Simulation summary

low-density a-InGaZnO4 model with ρ = 5.24 g·cm⁻³, Zn atom (bonded to 4 O; 3.00 Å from the defect) at an O vacancy holding two H (charge +2; as one H on metal and a hydroxyl; the missing O was bonded to 2 In and 2 Zn; nearest metals Zn at 1.9 Å, Zn at 2.0 Å, In at 2.3 Å, In at 2.7 Å and Ga at 3.5 Å) by r2SCAN (remark: such values missed their lab check; a learned potential made the glass) → nuclear quadrupole coupling constant C_Q of ⁶⁷Zn 33.1 MHz, quadrupole asymmetry parameter η 0.09